Calculated properties

Rh(PF3) on Si-terminated MnP-type RhSi(011) (cell axes b < a < c) pre-covered with 12.6 Si/nm², surface cell area 1.58 nm²
functional: rev-vdW-DF2
remark: the search may have missed a lower arrangement of the layer
shortest bond from adsorbate Rh to surface Si: 2.42 Å
shortest bond from adsorbate Rh to surface Rh: 2.83 Å
Rh-P bond length within the adsorbate: 2.16 Å
F-P bond length within the adsorbate: 1.58 Å

Ti at the Σ5 (310)[001] symmetric tilt grain boundary in fcc Al, one solute atom per 1.01 nm²
functional: DFT (r2SCAN)
remark: only its sign was checked against measurements; may depend on the cell's size
Rice-Wang change in the work of separation per solute atom (negative if embrittling) (solute at its most stable site on either fracture surface): 0.09 eV
change in the work of separation per area (solute at its most stable site on either fracture surface): 0.01 J/m²

IrSi (Pnma), Br trapped at a vacancy of Ir, Br next to 6 Si and 1 Ir
functional: DFT (r2SCAN)
remark: not checked against measurements; the lowest interstitial has a host atom off its site, which may take a high barrier to reach; the small cell strains the interstitial, raising its energy
binding energy of interstitial Br to the vacancy (positive if they attract, without zero-point energy): 3.41 eV
binding energy of interstitial Br to the vacancy (positive if they attract, with zero-point energy): 3.40 eV

4H-SiC(0001) with an overlayer of Al2O3, O atom (bonded to 1 Si at 1.67 Å and 1 Al at 1.77 Å with an angle of 127°; 2.3 Å from the defect's centre; 0.9 Å into the amorphous Al2O3 from the interface at the Si face (0001) of 4H-SiC) at an O vacancy (charge +2; 2.9 Å into the amorphous Al2O3 from the interface at the Si face (0001) of 4H-SiC) in a stack
functional: HSE06 ΔSCF
remark: atoms' shifts narrowly missed their lab check; one small model of the interface; includes a wider rearrangement of the stack; atoms move off their sites
core-level O 1s binding-energy shift (relative to the mean line inside the amorphous Al2O3 without the defect): -0.53 eV

indium phosphide, In_i, ground-state configuration in each charge state
functional: hybrid DFT (HSE06)
transition level above valence band (+3/+2): 0.60 eV
pressure coefficient of the transition level's height above the valence band (+3/+2): -13 meV/GPa
pressure coefficient of the transition level's depth below the conduction band (+3/+2): 101 meV/GPa

HCHO adsorbed on the Mo(110) surface with 2.3 preadsorbed EtCp ligands per nm², surface cell area 1.75 nm²
functional: RPBE//rev-vdW-DF2
remark: the same calculation in rev-vdW-DF2 missed its lab check on clean surfaces
adsorption energy (negative if bound): -1.21 eV

GaAlAs2 (P-4m2) with Be on 12.5% of the Al sites (1.4×10²¹ cm⁻³), ordered alloy, periodic array of neutral dopants, at the undoped r2SCAN lattice, no spin-orbit coupling
functional: LAK on r2SCAN geometries
remark: not checked against measurements
band velocity relative to the undoped band's (corrected for the array's band folding, at the Fermi surface): 1.01
spectral weight kept by the unfolded band (at the Fermi surface): 95 %
share of the band on Be (at the Fermi surface): 2.0 %
share of the band on the replaced atom before doping (at the Fermi surface): 1.1 %

Si(100)-(2×1) with two Cl atoms per dimer, one at each end, C atom (in C13H17HfO; bonded to 3 H and O) of reacted Hf(MeCp)2Me(OMe) (split into C13H17ClHfO (with Cl from the slab, with no bond to the surface) and CH3 (on Si)), areal coverage of 0.42 per square nanometer
functional: PBEsol ΔSCF on r2SCAN+rVV10 geometries
remark: its lab check passed, but had no case like this; other products may be lower
core-level C 1s binding energy (from the vacuum level of the adsorbate-free surface, calibrated to one measured line): 291.22 eV

reactant complex of the gas-phase ligand exchange Mo(CH2CHCH2)Cp(CO)2 + AlH(CH3)2 → MoHCp(CO)2 + Al(CH2CHCH2)(CH3)2, singlet state
functional: ωB97X-D3(BJ)
Mo-C distance (bond that the reaction breaks): 2.20 Å
Mo-C Mayer bond order (bond that the reaction breaks): 1.98
Al-H distance (bond that the reaction breaks): 1.61 Å
Al-H Mayer bond order (bond that the reaction breaks): 0.90
Mo-H distance (bond that the reaction forms): 4.06 Å
Mo-H Mayer bond order (bond that the reaction forms): 0.00

tetragonal (P42/nmc) phase of ZrO2 doped with Sc on 12.5% of cation sites, with 3.12% of the O sites vacant for charge compensation, epitaxially strained to the (111) plane of the polar phase at +2% biaxial strain, in its own lowest-energy orientation, single Zr28Sc4O62 SQS
functional: r2SCAN+rVV10
remark: not checked against measurements; the tetragonal cell is distorted, and is tetragonal only on average
mean optical permittivity: 4.95

the gas-phase reaction Hf(CH3O)(MeCp)2(CH3) + cyclo[OSiH2OSiH2] → Hf(OSiH2OSiH2(cyclo[C(CH3)CHCHCHCH]))(CH3O)(MeCp)(CH3), second reactant: a molecular model of a siloxane ring of two Si; surface modeled: silica
functional: transition-state theory with Eckart tunneling on PW6B95-D3(BJ)//ωB97X-D3(BJ)
remark: not checked against measurements
log10 of the rate constant in cm³ molecule⁻¹ s⁻¹ (100 °C, high-pressure limit): -25.1
log10 of the rate constant in cm³ molecule⁻¹ s⁻¹ (200 °C, high-pressure limit): -23.0
log10 of the rate constant in cm³ molecule⁻¹ s⁻¹ (300 °C, high-pressure limit): -21.6
log10 of the rate constant in cm³ molecule⁻¹ s⁻¹ (400 °C, high-pressure limit): -20.7

nickel disilicide (No. 225), vacancy-assisted Co migration, starting from an Co_Si–V_Si pair, whose minimum-energy arrangement puts Co on the Ni sublattice
functional: RPBE on r2SCAN geometries
remark: not checked against measurements; an upper bound; activation energies built on it missed their lab check
migration barrier (in all three dimensions): 1.98 eV
top of the highest hop in which the guest moves (above the lowest guest-vacancy pair): 1.23 eV

substitutional Mo on the Cu sublattice at the (211) twin boundary of θ-CuAl2, GB solute coverage = 1.36 atoms nm⁻²
functional: DFT-PBEsol
remark: not checked against measurements; may include another fault beside the boundary
segregation energy from the same sort of site in bulk CuAl2 (negative if bound) (most stable site): -0.65 eV

a 2-atom Bi cluster on monolayer 1T-SnS2, lowest form found, unreacted with the surface
functional: DFT-PBEsol
remark: the same calculation in r2SCAN+rVV10 missed its lab check
binding energy per atom against free atoms (positive if bound): 1.89 eV

NiAl (Pm-3m), randomly placed S atoms on Al sites, 2.8 per 100 lattice sites, or 6% of the Al sites
functional: r2SCAN on PBEsol geometries
density of states at the Fermi level: 0.38 states/(eV atom)

amorphous oxide with a metal composition of In:Ga:Zn = 1:4:1, In atom (neighbours O at 2.09, 2.10, 2.16, 2.17, 2.27 and 2.60 Å; nearest metal Zn at 3.08 Å), melt-quench model no. 4, without defects
functional: HSE06 ΔSCF on r2SCAN geometries
remark: not checked against measurements; a learned potential made the glass
core-level In 3d binding-energy shift (relative to its element's mean in the defect-free film): -0.09 eV

B in-diffusion at the Ni-terminated δ-Ni2Si(100) surface, b < a < c setting, B coverage 1.9 nm⁻², lowest-energy site ≤ 2.15 Å deep → lowest-energy site 2.15–4.3 Å deep
functional: RPBE + harmonic transition-state theory on rescaled rev-vdW-DF2 geometries and vibrations
remark: not checked against measurements; a whole plane shifted sideways, so it may depend on the slab's size
log10 of the rate constant in s⁻¹ (200 °C): -8.1
log10 of the rate constant in s⁻¹ (300 °C): -4.5
log10 of the rate constant in s⁻¹ (400 °C): -1.9

amorphous SiO2 with 2.1 OSiMe3 and 2.1 OH per nm², band of the symmetric Si-O stretch of OH bonded to Si (mixed with the bend of OH bonded to Si; one mode per cell), 1.5 nm² cell
functional: rev-vdW-DF2
remark: such values missed their lab check in r2SCAN+rVV10; one small patch, and a learned potential made the glass
harmonic wavenumber: 932 cm-1

MoO2Cl/Si-terminated Mo3Si(110) with an O precoverage of 11.8 nm⁻², surface cell area 1.35 nm²
functional: RPBE//rev-vdW-DF2
remark: the same calculation in rev-vdW-DF2 missed its lab check on clean surfaces; the surface itself rearranges; the layer rearranges into a higher form than its reference, and a lower one may exist; the layer has a lower arrangement that the search missed; the clean surface was searched harder than the layer
change in adsorption energy from the clean surface (positive if weaker): 1.02 eV

monoclinic ZrO2 (P21/c), Tc on Zr's site, net spin 3 μB at charge 0 and 2 μB at charge -1
functional: hybrid DFT (HSE06)
remark: the host also self-traps holes; such energies were too low in their lab check
vertical emission energy if radiative (hole capture at charge -1): 3.06 eV
vertical photoionization energy (hole release from charge 0): 4.72 eV

3C-silicon carbide, H_i–P_Si, 3C polytype, charge +1, spin 1/2, about C3v symmetry, nucleus: Si with 4 C at 1.87 to 1.92 Å, 3.15 Å from the atom with the most spin, mean of 6 alike
functional: hybrid DFT (HSE06)
remark: this charge is never the stable one; the isotropic part lacks core polarization
principal ²⁹Si hyperfine value (smallest in size): -5.63 MHz
principal ²⁹Si hyperfine value (middle in size): -5.98 MHz
principal ²⁹Si hyperfine value (largest in size): -10.4 MHz

single Ti atom inserted into an amorphous SiCN:H network with 39 at.% H, defect charge 0, energetically preferred site of each cell, arithmetic mean over cells
functional: DFT (r2SCAN)
remark: the glass is a bond-switching model
Bader charge of Ti: 1.79 e
net spin moment: 0.5 μB

Sc-substituted polar orthorhombic Hf0.25Zr0.75O2 with Sc on 12.5% of cation sites and 3.12% of the O sites vacant to compensate it, zero stress, single Zr21Hf7Sc4O62 SQS cell, homogeneous polarization switching with polar and spacer layers interchanged
functional: HSE06 on r2SCAN+rVV10 geometries
remark: not checked against measurements
switching barrier: 31.2 meV per formula unit

amorphous In-Ga-Zn oxide (In:Ga:Zn = 5:1:6), O atom (neighbours Ga at 1.86 Å (which has 4 O), Ga at 1.92 Å (3 O), In at 2.11 Å (6 O); 3.03 Å from the defect) at an O vacancy with one H 2.7 Å away (charge -1; as H on metal; the missing O was bonded to 1 In, 1 Ga and 1 Zn; the metals nearest to the vacant site are Ga at 1.6 Å, Zn at 1.7 Å, In at 2.3 Å, Zn at 3.2 Å and Zn at 3.7 Å)
functional: LAK on r2SCAN geometries
remark: such values missed their lab check; a learned potential made the glass; it may ionize in a larger cell; metals trap two of the electrons, and in HSE06 such forms are almost never as stable as charge +1
quadrupole coupling C_Q of ¹⁷O: 4.89 MHz
field-gradient asymmetry η: 0.43